Crystal, Space group, Method, Result
CuInSb, P4/nmm, PBEsol, elastic constant C33 119.4 GPa; elastic constant C44 14.66 GPa; unscreened plasma energy averaged over polarisation directions 7.260 eV; directionally averaged resistivity–mean free path product 10.91 10⁻¹⁶ Ω m²; ρλ perpendicular to the c-axis 10.32 10⁻¹⁶ Ω m²; ρλ along the c-axis 12.33 10⁻¹⁶ Ω m²
BaHgGa2Al, I-4m2, HSE06, elastic constant C33 97.61 GPa; elastic constant C44 44.37 GPa; Voigt-Reuss-Hill Poisson ratio ν_VRH 0.209; vL (polycrystal) 3.761 km s⁻¹; transverse wave speed cT in a polycrystalline solid 2.280 km s⁻¹; θD from the mean sound velocity 261.0 K
MgLaPt, P4/nmm, PBEsol, elastic constant C33 89.10 GPa; elastic constant C44 23.56 GPa; unscreened plasma energy averaged over polarisation directions 4.143 eV; basal-plane Drude plasma energy ħω_p 4.584 eV; intraband plasma frequency ωp (E ∥ c) 3.078 eV; directionally averaged resistivity–mean free path product 14.04 10⁻¹⁶ Ω m²
Nb2Mo3Al, R-3m, PBEsol, elastic constant C33 356.8 GPa; elastic constant C44 81.18 GPa; basal-plane Drude plasma energy ħω_p 4.380 eV; directionally averaged resistivity–mean free path product 14.21 10⁻¹⁶ Ω m²; ρλ perpendicular to the c-axis 13.17 10⁻¹⁶ Ω m²; ρλ along the c-axis 16.88 10⁻¹⁶ Ω m²
Nb4Ru, R-3m, HSE06, elastic constant C33 273.0 GPa; elastic constant C44 97.64 GPa; maximum phonon frequency at Γ (simulation cell) 254.6 cm⁻¹; Voigt-Reuss-Hill Poisson ratio ν_VRH 0.344; vL (polycrystal) 5.835 km s⁻¹; transverse wave speed cT in a polycrystalline solid 2.844 km s⁻¹
lithium indium disulfide (LiInS2), P3m1, PBEsol, elastic constant C33 83.08 GPa; elastic constant C44 5.15 GPa; Voigt-Reuss-Hill Poisson ratio ν_VRH 0.365; reciprocal of the direction-averaged inverse hole effective mass 0.647 mₑ
BaAu2GaGe, I-4m2, PBEsol, elastic constant C33 97.87 GPa; elastic constant C44 34.37 GPa; unscreened plasma energy averaged over polarisation directions 5.064 eV; basal-plane Drude plasma energy ħω_p 5.782 eV; intraband plasma frequency ωp (E ∥ c) 3.175 eV; directionally averaged resistivity–mean free path product 14.04 10⁻¹⁶ Ω m²
In5As2Sb3, R3m, PBEsol, elastic constant C33 87.06 GPa; elastic constant C44 19.62 GPa; Voigt-Reuss-Hill Poisson ratio ν_VRH 0.298; calculated Vickers hardness (empirical relation) 3.291 GPa; vL (polycrystal) 3.665 km s⁻¹; transverse wave speed cT in a polycrystalline solid 1.964 km s⁻¹